Computed values

Within r²SCAN, SrAgO₂ in C2/m, no. 12 (+2.4% uniaxial strain parallel to [001]) is found to have a lowest optical phonon at the zone centre (negative if imaginary) of 65.70 cm⁻¹.

Within GGA-PBEsol, Ti6Cd2Cu in Fmmm (+2.25% uniaxial strain along [010]) is found to have a lowest optical phonon at the zone centre (negative if imaginary) of 88.51 cm⁻¹.

SrZrP₂O₈ in P3̄, no. 147 was studied in HISS+SOC, where its lowest optical phonon at the zone centre (negative if imaginary) equals -55.55 cm⁻¹.

Within GGA-PBEsol, Ti₂ZnGe in I4/mmm, no. 139 is found to have a lowest optical phonon at the zone centre (negative if imaginary) of 171.0 cm⁻¹, a resistivity from phonons at 300 K (in the basal plane) of 17.79 μΩ cm, a resistivity from phonons at 300 K (along c) of 41.27 μΩ cm, an electron-phonon coupling constant λ of 0.368 and an electrons' mean free path at 300 K of 5.698 nm.

Zr₂PdAl₃ in R3̄m, no. 166 (+3% strain along the [11̄00] axis, no transverse cell relaxation) was studied in r²SCAN, where its lowest optical phonon at the zone centre (negative if imaginary) equals 111.8 cm⁻¹.

Within r²SCAN, CN in Pnnm, no. 58 (under biaxial strain of +1% in the (010) plane) is found to have a lowest optical phonon at the zone centre (negative if imaginary) of 275.8 cm⁻¹, a mean lattice thermal conductivity at 300 K of 436.8 W/(m K) and a mean lattice thermal conductivity at 300 K with a single isotope of each element of 446.2 W/(m K).

Within r²SCAN, Ti3Zn2Sn in P4/mmm is found to have a lowest optical phonon at the zone centre (negative if imaginary) of 84.68 cm⁻¹.

Within r²SCAN, Sc3Mn2Pd in P4/mmm is found to have a lowest optical phonon at the zone centre (negative if imaginary) of 92.00 cm⁻¹.